crystal & space group & system & method & remark & result \\
\hline
amorphous oxide of In and Ga in the atomic ratio 1:1 & - & O atom (bonded to 4 In; 2.42 Å from the defect) at an O vacancy (charge 0; the missing O was bonded to 4 In; nearest metals In at 1.7 Å, In at 2.1 Å, In at 2.5 Å, In at 2.6 Å and Ga at 3.8 Å) & LAK on r2SCAN geometries & such values missed their lab check; a learned potential made the glass; includes a lasting rearrangement of the glass; the sign means little, as η is near 1 & ¹⁷O quadrupolar coupling constant C_Q -2.31 MHz \\
P guest atoms at the symmetric (11-21)[1-100] tilt boundary of hcp Ru & - & substituting for Ru, 2.39 solute atoms per nm² & PBEsol + Landauer transport & the same calculation in r2SCAN missed its lab check on pure metals' clean boundaries; may not be converged & Δγ$_{GB}$ (specific resistance change from the clean GB) 0.217 fΩ m²; ASR (area-specific resistance) 0.615 fΩ m²; mean electron reflection probability 48.9 %; specific Landauer conductance (per unit area) 0.7960 ×10¹⁵ S/m² \\
Zr$_3$O & P6$_3$22 & r2SCAN structure & hybrid DFT (HSE06) & - & ⟨v$_F$⟩ 3.23 ×10⁵ m/s \\
W-doped InGaZnO$_4$ (R3m, 11.1% of Ga sites substituted, 1.4×10²¹ cm⁻³) & - & crystal with Ga and Zn in separate layers, periodic array of neutral dopants, at the undoped r2SCAN lattice, site symmetry m, no spin-orbit coupling & TASK on r2SCAN geometries & not checked against measurements; another form is close in energy, and other methods may prefer it & calculated mean energy of the majority-spin W d level in the gap (above the valence band edge) 2.48 eV; calculated bottom of the majority-spin W d level in the gap (above the valence band edge) 2.46 eV; calculated top of the majority-spin W d level in the gap (above the valence band edge) 2.49 eV; filling of the majority-spin W d level in the gap 100 %; share on W of the majority-spin W d level in the gap 71 % \\
Si & - & hafnium interstitial, charge 0, spin 1, about C3v symmetry, nucleus: Si with 4 Si at 2.34 to 2.46 Å and 1 Hf at 2.77 Å, 2.77 Å from the atom with the most spin, mean of 3 alike & DD-PBE0 on HSE06 geometries & the ground state is unsure; sensitive to the k-mesh; the isotropic part lacks core polarization & isotropic ²⁹Si hyperfine parameter A$_{iso}$ -1.21 MHz; axial spin-dipolar term b of the ²⁹Si A-tensor (A∥ = a$_{iso}$ + 2b) -5.40 MHz \\
Ti_P point defect in unsupported 1L black phosphorus & - & - & rev-vdW-DF2 & - & favored charge state with the Fermi energy at the gap centre 0.00 e \\
SiH$_4$ on hydroxylated α-Al$_2$O$_3$ (1-102) with 4.1 on-top OH and 4.1 bridging OH groups per nm² & - & coverage 0.82 per nm², intact & RPBE-D3//r2SCAN+rVV10 & not checked against measurements & adsorption energy (negative if bound) -0.46 eV \\
bare (100)-oriented copper surface & - & ordered monolayer of the thiol C4H10S (R-SH → RS* + ½ H2, R = butyl) & BEEF-vdW on rev-vdW-DF2 geometries & not checked against measurements; without the metal adatoms that real thiolates bind; a small difference, which magnifies errors & incremental reaction energy per added molecule (3.94 → 4.51 nm⁻², negative if exothermic) -1.3 eV; incremental reaction energy per added molecule (4.51 → 5.26 nm⁻², negative if exothermic) -0.5 eV \\
CoSi & P2$_1$3 & off-center S on the Co site & PBEsol + defect scattering theory & not checked against measurements; only the initial slope, as a whole at.% may add far less; may not be converged with the cell's size & dρ_0/dc (c → 0) 1280 μΩ cm per at.% \\
wurtzite AlN & P63mc & As on Al's site, charge -3, spin 1/2, about C1 symmetry, nucleus: As with 1 N at 2.01 Å and 2 Al at 2.52 to 2.58 Å, part of the defect and with the most spin & r2SCAN on HSE06 geometries & this charge is never the stable one; the isotropic part lacks core polarization; in a test radical the isotropic part was over 25% off the all-electron value & A$_{iso}$(⁷⁵As) 81.7 MHz; b(⁷⁵As) (anisotropic hf term, A∥ = a + 2b) 186 MHz \\
N_O in amorphous In-Ga-Zn-O (In:Ga:Zn = 1:4:1) & - & at an O site originally bonded to Ga at 1.83 Å, Ga at 1.87 Å, In at 2.25 Å & hybrid DFT (HSE06) & a learned potential made the glass; not checked against measurements, and a related check on crystals missed; the RPA puts such levels lower in energy; one site in one model & transition level ε(+/-) measured down from the CBM 1.23 eV \\
glassy InGaZnO$_4$ & - & O atom (bonded to 2 In and 2 Ga; 3.96 Å from the defect) at interstitial H (charge +1; as a hydroxyl; nearest metals Ga at 2.4 Å, In at 2.5 Å, In at 2.7 Å, In at 2.9 Å and In at 3.0 Å) & DFT (r2SCAN) & not checked against measurements; a learned potential made the glass; without the cell's charged background, about 0.2 eV higher per unit of positive charge; with the core hole its sign may differ & O 1s binding energy shift in the initial-state approximation, relative to the O mean in the pristine film 0.18 eV; initial-state oxygen 1s core-electron binding energy minus that of the same atom without the defect 0.03 eV \\
SiH3 adsorbed on Rh(111) precovered with 1.9 acac per nm² & - & 1.57 nm² cell, acac: acetylacetonate & RPBE//rev-vdW-DF2 & the same calculation in rev-vdW-DF2 missed its lab check on clean surfaces; an adsorbed state may be short-lived & formation energy relative to SiH$_4$(g) and H$_2$(g) -1.08 eV \\
clean (110) facet of rutile-structured TiO$_2$ & - & reaction Ti(HCOO)* + HCOOH(g) → Ti(HCOO)2* + H* (on O) at a top Ti atom (originally bonded to 5 O), 1.15 nm² cell & r2SCAN+rVV10 & not checked against measurements; a state may be metastable; sensitive to the slab's thickness & ΔE of ligand uptake -0.86 eV \\
bare Mo(110) & - & reaction HfCl4 → HfCl3* + Cl* at a full inhibitor layer of ethanol (bound by EtOH → C2H5O* + ½ H2; 5.9 per nm²), 1.54 nm² cell & rev-vdW-DF2//r2SCAN+rVV10 & not checked against measurements; includes a rearrangement of the surface; the inhibitors move aside, over an unknown barrier & ΔE$_{rxn}$ (separated reactants → adsorbed products) -1.17 eV \\
RuAl & Pm-3m & substitutional Ga on the Ru site at the [001](110) unstable stacking fault & DFT (r2SCAN) & this method probably overstates the magnetism & magnetic moment of Ga at the site nearest the fault plane 0.00 Bohr magnetons; magnetic moment of the gallium atom at a site remote from the fault plane 0.00 Bohr magnetons \\
a-Si$_3$N$_4$ with 4.3 NH$_2$/nm² and 4.3 NH/nm² & - & HfCl4 adsorbed on a full inhibitor layer of 1,2,4-triazole (bound by triazole + NH2* → C2H2N3* + NH3; 3.4 per nm²), less one molecule per cell,, 1.16 nm² cell, gas at 10 Pa & transition-state theory on ωB97M-V//r2SCAN+rVV10 & not checked against measurements; one patch of a glass that a learned potential made; the slab has a lower form; with estimated vibrations & log10 θ$_{eq}$ of the intact molecule at 250 °C, neglecting reactions 0.0 \\
NO adsorbed on Al-terminated θ-CuAl$_2$(001) & - & 1.46 nm² cell & rev-vdW-DF2 & the surface itself rearranges; lies above a mixture of thinner and denser layers in rev-vdW-DF2 & work function of the adsorbate-covered surface at 4.1 per nm² 4.88 eV; Bader net charge per adsorbed species (mean) at 4.1/nm² -2.49 e \\
an extra Mg atom in amorphous MgAl2O4 & - & charge +2, mean over cells' lowest sites & DFT (r2SCAN) & a learned potential made the glass & Bader charge of Mg 1.75 e; total magnetization 0 Bohr magnetons \\
tetragonal P4mm KNbO$_3$(001) ferroelectric capacitor with Pt(001) electrodes under short-circuit boundary conditions & - & 17 cation planes thick, ending in NbO2, fcc Pt strained to fit the film, abrupt single-domain model & TASK on r2SCAN+rVV10 geometries & the same calculation in r2SCAN+rVV10 missed its lab check; sensitive to the k-mesh; carriers spilled into the film in r2SCAN+rVV10, so barriers and fields reflect a pinned band edge, not the interface; includes any change in the interface's bonding & Φ$_n$(P away from electrode) − Φ$_n$(P toward electrode) 0.61 eV \\
perovskite SrTiO$_3$:Ba (1 Ba_Sr per 4 f.u.) & - & (001) film at -3% biaxial strain, space group Cmm2 & HSE06 on r2SCAN+rVV10 geometries & not checked against measurements; for one orientation of the dopants & calculated band gap E$_g$ 3.61 eV \\
α-cristobalite SiO$_2$ cut along the (101) plane and hydroxylated to 4.9 Q³ Si–OH groups per nm² & - & etch step (*O)2(*S)SiF + HF(g) → (*O)2SiF2 + *SH (HF breaking the Si-S back bond; S in place of one of the site's O neighbours), 1.63 nm² cell & r2SCAN+rVV10 & - & ΔZPE‡ (relative to the adsorbed state) -0.12 eV; zero-point vibrational energy (ZPVE) contribution to the transition state energy relative to isolated reactants -0.03 eV; zero-point energy term in the adsorption energy of the pre-reaction complex 0.08 eV; ZPE(product) − ZPE(separated reactants) 0.05 eV \\
amorphous Ga-Zn oxide (Ga:Zn = 1:5) & - & Zn atom (bonded to 4 O; 2.95 Å from the defect) at interstitial H (charge -1; as a hydroxyl; nearest metals Zn at 2.4 Å, Zn at 2.4 Å, Zn at 2.4 Å, Ga at 2.9 Å and Zn at 2.9 Å) & DFT (r2SCAN) & not checked against measurements; a learned potential made the glass; metals trap two of the electrons, and in HSE06 such forms are almost never as stable as charge +1; without the cell's charged background, about 0.2 eV higher per unit of positive charge; with the core hole its sign may differ & Zn 1s binding energy shift in the initial-state approximation, relative to the Zn mean in the pristine film -0.09 eV; initial-state zinc 1s core-electron binding energy minus that of the same atom without the defect 0.15 eV \\
MoF$_4$* → MoF$_3$* + F* on the Si-terminated (10-11) surface of hexagonal MoSi$_2$ & - & - & rev-vdW-DF2 & this method missed its lab check; the surface itself rearranges & forward activation barrier from the adsorbed reactant 0.33 eV \\